Simulation summary

formula & symmetry & case & method & result \\
\hline
ZrTa2MoSiGe & C2 & - & DFT-PBEsol & volume 16.5 Å³ per atom \\
ScNi$_2$P$_2$ & I4/mmm, no. 139 & neutral scandium-on-nickel antisite defect (Sc$_\text{Ni}$), supercell of 25 atoms & HISS & density of states within about 0.4 eV of the Fermi level 0.232 states/eV per atom \\
Co3Cu5 & R-3m & - & DFT (r2SCAN) & magnetic moment 0.68 μB per atom \\
(11$\bar{2}$0)-oriented RuIr surface & P$\bar{6}$m2, no. 187 & 4.1 Å slab & HSE12s & work function 4.45 eV \\